Computed values

When silicon incorporated on the boron sublattice (Si(B)) in K3B2Ta3O12 (space group P-62m) (substituted fraction x = 1/4) is calculated with PBEsol (remark: doubtful), the net spin magnetization integrated over the cell is 0.418 μ_B and the largest local magnetic moment (spin contribution) is 0.024 μ_B.

When Nb substituting for Sn in SnPtS2Se2 (space group P3m1) (1 in 4) is calculated with r²SCAN (remark: doubtful: the moment doesn't fit the electron count, so bands are partly filled on this k-mesh), the net spin magnetization integrated over the cell is 0.556 μ_B and the largest local magnetic moment (spin contribution) is 0.282 μ_B.